Mg₅Al₃ [Amm2, No. 38] was studied in LDA (remark: doubtful: it includes the strain energy of another functional's geometry), where its mixing enthalpy (reference states: Mg and Al, both in space group P63/mmc) equals 0.667 meV atom⁻¹.